## (H3O)2ZrF6 [C2/c], hole carriers
r2SCAN + SOC results
remark: The holes are so heavy that they may hop rather than move in bands, which the calculation assumes
absolute Seebeck coefficient S(T = 600 K) at doping level N = 1e+18 cm⁻³: 869 μV/K
absolute Seebeck coefficient S(T = 600 K) at doping level N = 1e+19 cm⁻³: 671 μV/K
absolute Seebeck coefficient S(T = 600 K) at doping level N = 1e+20 cm⁻³: 472 μV/K
absolute Seebeck coefficient S(T = 600 K) at doping level N = 1e+21 cm⁻³: 271 μV/K

## β-Zr2O(PO4)2, hole carriers
HSE06 + SOC results
absolute Seebeck coefficient S(T = 600 K) at doping level N = 1e+18 cm⁻³: 771 μV/K
absolute Seebeck coefficient S(T = 600 K) at doping level N = 1e+19 cm⁻³: 573 μV/K
absolute Seebeck coefficient S(T = 600 K) at doping level N = 1e+20 cm⁻³: 375 μV/K
absolute Seebeck coefficient S(T = 600 K) at doping level N = 1e+21 cm⁻³: 186 μV/K